First-principles data

formula; system; method; remark; net s spin on the atom (in its PAW sphere) [electrons]; net p spin on the atom (in its PAW sphere) [electrons]; net d spin on the atom (in its PAW sphere) [electrons]
glassy InGaZnO4; "In atom (neighbours O at 2.10, 2.15, 2.18, 2.23, 2.24 and 2.34 Å; nearest metal Ga at 2.98 Å; 4.17 Å from the defect) at interstitial H (charge 0; as H on metal; nearest metals Zn at 1.7 Å, In at 1.9 Å, Ga at 2.8 Å, Zn at 2.8 Å and In at 2.9 Å)"; LAK on r²SCAN geometries; "a learned potential made the glass; the structure isn't a minimum in HSE06; this form is never the stable one in HSE06"; -0.002; -0.001; 0.000